Compound	Symmetry	Method	Result
InNa3Cs2O4	#14	HSE06	calculated lowest direct bandgap 3.67 eV; calculated fundamental gap including spin–orbit effects 3.67 eV
alpha-osmium tetraphosphide	-	r2SCAN	average Os Bader charge 0.16 e; average P Bader charge -0.04 e
AuAgScCa	#216	r2SCAN	average volume per atom 21 Å^3/atom
Al3Sr3Ge2	#63	r2SCAN	calculated band gap 0.0 eV
FeBa2Te3	#62	r2SCAN+rVV10	average Ba Bader charge 1.40 e; average Fe Bader charge 0.68 e; average Te Bader charge -1.16 e
Sc5Zn2Bi	I4/mcm	r2SCAN	Sc 3d contribution to N(E_F) in states per eV per Sc atom 0.96; Zn 3d contribution to N(E_F) in states per eV per Zn atom 0.027; Bi 6s contribution to N(E_F) in states per eV per Bi atom 0.005; Bi 6p contribution to N(E_F) in states per eV per Bi atom 0.035
double perovskite UMgBa2O6	-	r2SCAN	5p orbital population per Ba atom (occupied states) 5.9; Ba 5p-band center vs. VBM (occupied states) -10.79 eV; 6d orbital population per U atom (occupied states) 1.9; U 6d-band center vs. VBM (occupied states) -2.93 eV; 5f orbital population per U atom (occupied states) 2.5; U 5f-band center vs. VBM (occupied states) -1.79 eV
MgPd4Bi	C2/m	r2SCAN	magnesium electric field gradient (V_zz) 1.20 ×10²¹ V/m²; Mg quadrupolar asymmetry parameter η_Q 0.37; size of the Mg NMR quadrupolar coupling C_Q 5.78 MHz; highest Mg NQR frequency 1.69 MHz; bismuth electric field gradient (V_zz) 5.63 ×10²¹ V/m²; Bi quadrupolar asymmetry parameter η_Q 0.54
C13H13NO3S	#4	r2SCAN+rVV10	energy separation between the two highest valence bands 0.00 eV
MoW3Te4Se4	#156	r2SCAN+rVV10	G 34.7 GPa; Young's modulus of elasticity 83.3 GPa; Poisson ratio 0.20; density ρ 8.85 g/cm3; bulk modulus B 36.8 GPa; A^U 3.1
SnZn5La6	#65	r2SCAN	resistivity–mean free path product along the worst axis 25.9 ×10⁻¹⁶ Ω m²
gallium bismide	#12	r2SCAN+rVV10	density of states at the Fermi level with spin-orbit coupling 0.45 per eV per atom
InCu2LaGe	#129	r2SCAN	real part of the dielectric function at 633 nm 1.6; imaginary relative permittivity (2nk) at 633 nm 16
SnGa4Te7	#31	r2SCAN+rVV10 shifted to the HSE06 gap	calculated E_onset − E_g 0.24 eV; E_onset (direct absorption, α = 10/μm) 2.17 eV; direct optical absorption coefficient α at λ = 589 nm 6.1 per μm; theoretical maximum power conversion efficiency of a 0.5 μm thick solar cell from direct absorption 24.5 %
CsNa3N4O12	#155	r2SCAN	size of the Na NMR quadrupolar coupling C_Q 0.835 MHz; highest Na NQR frequency 0.463 MHz
PbCdCa	#189	r2SCAN	Drude plasma frequency 2.09 eV; RMS Fermi velocity 5.01 ×10⁵ m/s; figure of merit ρ_0λ 58.6 ×10⁻¹⁶ Ω m²; smallest intraband plasma frequency 1.95 eV; maximum plasma energy ħω_p 2.16 eV; ρ_0λ along the best axis 54.7 ×10⁻¹⁶ Ω m²
Ta5Nb3	P4/mmm	r2SCAN	Ta 5d contribution to N(E_F) in states per eV per Ta atom 1.08; Nb 4d contribution to N(E_F) in states per eV per Nb atom 1.17
Pd5CaSrGe2	#123	r2SCAN	elastic modulus c11 120 GPa; elastic modulus c12 67.8 GPa; elastic modulus c13 82.4 GPa; elastic modulus c33 121 GPa; elastic modulus c44 40.0 GPa; elastic modulus c66 21.3 GPa
GaIr2TiY	#119	r2SCAN	mean Bader atomic volume of yttrium 15.0 Å³; mean Bader atomic volume of titanium 10.2 Å³; mean Bader atomic volume of iridium 26.1 Å³; mean Bader atomic volume of gallium 14.4 Å³
Ag5AsSe4	#1	r2SCAN+rVV10	average Ag Bader charge 0.29 e; average As Bader charge 0.54 e; average Se Bader charge -0.49 e
AuBi5Na2O11	#127	r2SCAN shifted to the HSE06 gap	calculated E_onset − E_g 1.27 eV; E_onset (direct absorption, α = 10/μm) 3.67 eV; direct optical absorption coefficient α at λ = 589 nm 0.00 per μm; theoretical maximum power conversion efficiency of a 0.5 μm thick solar cell from direct absorption 2.8 %
FrAs4O6I	P6/mmm	r2SCAN+rVV10	calculated lowest direct bandgap 3.52 eV; calculated fundamental gap including spin–orbit effects 2.88 eV; calculated lowest direct bandgap including spin-orbit interaction 3.45 eV
Cs2YbF5	C2/m	r2SCAN	depth of the opposite-spin VBM below the overall VBM 0.94 eV; onset of opposite-spin states above the bottom of the conduction band 4.46 eV
Na2CuMgF6	P21/c	HSE06	calculated band gap 4.4 eV